* SnCoCaO$_4$ [Imma, #74]: DFT-HSE06 sizes of the largest moments within atomic spheres (Co) 2.65 μB
* Fe$_2$P$_2$O$_7$ [P2$_1$/c, #14]: DFT-HSE06 sizes of the largest moments within atomic spheres (Fe) 3.52 μB
* MgMnInO4 [P4122]: DFT-HSE06 sizes of the largest moments within atomic spheres (Mn) 3.38 μB
* VZnMg$_6$O$_8$ [P4/mmm, #123]: DFT-HSE06 sizes of the largest moments within atomic spheres (V) 2.21 μB
* NiTiP$_2$O$_8$ [R3, #146]: DFT-HSE06 sizes of the largest moments within atomic spheres (Ni) 1.77 μB
* V4O5F7 [P1]: DFT-HSE06 sizes of the largest moments within atomic spheres (V) 0.77 μB, sizes of the largest moments within atomic spheres (O) 0.13 μB
* C$_{12}$H$_{20}$Cl$_2$CuN$_4$O$_{12}$ [P-1, #2]: DFT-HSE06 sizes of the largest moments within atomic spheres (Cu) 0.70 μB
* GaPtO$_4$ [I4$_1$md, #109]: DFT-HSE06 sizes of the largest moments within atomic spheres (Pt) 0.31 μB, sizes of the largest moments within atomic spheres (O) 0.17 μB